Computed values

- ZrSiO4 (I41/amd), La on Zr's site next to a vacancy of O, charge +2, spin 1/2, about C1 symmetry, nucleus: O with 1 Si at 1.65 Å and 2 Zr at 2.12 to 2.88 Å, with the most spin: r2SCAN on HSE06 geometries (remark: the defect's images may have set the spin's place) ¹⁷O nuclear quadrupole coupling e²Qq/h -8.06 MHz, ∫(ρ↑ − ρ↓) dV over the atom's Voronoi cell 0.508 electrons
- monoclinic ZrO₂, substitutional Nb on the Zr site, charge 0, spin 1/2, about C1 symmetry, nucleus: O with 1 Nb at 2.13 Å and 3 Zr at 2.16 to 2.27 Å, 2.13 Å from the atom with the most spin: PBEsol on HSE06 geometries (remark: the sign means little, as η is near 1) ¹⁷O nuclear quadrupole coupling e²Qq/h 1.06 MHz
- cubic Y₂O₃, substitutional Sc on the Y site, charge +1, spin 1/2, on the Y site with 6 O at a mean 2.28 Å, about C1 symmetry, nucleus: O with 1 Sc at 2.29 Å and 3 Y at 2.34 to 2.64 Å, with the most spin: r2SCAN on HSE06 geometries ¹⁷O nuclear quadrupole coupling e²Qq/h -11.6 MHz, ∫(ρ↑ − ρ↓) dV over the atom's Voronoi cell 0.634 electrons
- monoclinic HfO2 (P21/c), Ca on Hf's site next to Nb on Hf's site, charge -2, spin 1/2, about C1 symmetry, nucleus: O with 1 Nb at 2.03 Å and 2 Hf at 2.06 to 2.11 Å, 2.03 Å from the atom with the most spin: r2SCAN on HSE06 geometries (remark: the sign means little, as η is near 1) ¹⁷O nuclear quadrupole coupling e²Qq/h 1.50 MHz